Formula & Symmetry & System & Theory & Frequency below which heat is carried (50%) [cm-1] & Frequency below which heat is carried (90%) [cm-1] \\
\hline
Al₄CON₂ & I4̄2m & T = 600 K & r2SCAN meta-GGA & 190 & 353 \\
Lu₂ZrO₅ & Cmcm & T = 300 K & r2SCAN meta-GGA & 55 & 168 \\
Mg₂Si & Fm3̄m & T = 300 K & r2SCAN meta-GGA & 130 & 237 \\
MnRh₂S₄ & Fd3̄m & T = 300 K & r2SCAN meta-GGA & 61 & 117 \\
Mn₅CrO₈ & C2/m & T = 300 K & r²SCAN+U & 75 & 198 \\
SrAlGeH & P3m1 & T = 600 K & r2SCAN meta-GGA & 73 & 136 \\
Rb₂LiVS₄ & Fddd & T = 300 K & r²SCAN+rVV10 & 48 & 227 \\
olivine Mn₂GeS₄ & - & T = 600 K & r2SCAN meta-GGA & 42 & 97 \\
Sr2RhO4 & I41/acd & at 600 K & r2SCAN meta-GGA & 51 & 238 \\
CuZn2(AsO4)2 & P-1 & at 600 K & r2SCAN meta-GGA & 58 & 170 \\
Hg2Mo2O7 & P-1 & at 300 K & r2SCAN meta-GGA & 41 & 589 \\
K2NiF4-type Sr₂MnO₄ & - & T = 300 K & r²SCAN+U & 84 & 296 \\
FeSnSbO₆ & P4₂nm & T = 300 K & r²SCAN+U & 84 & 198 \\
RbZn(HSeO₃)₂Cl & P2/c & T = 300 K & r2SCAN meta-GGA & 37 & 147 \\
AlRuO4 & P21/c & at 300 K & r2SCAN meta-GGA & 108 & 264 \\
Ga2S3 & I41md & at 600 K & r²SCAN+rVV10 & 35 & 140 \\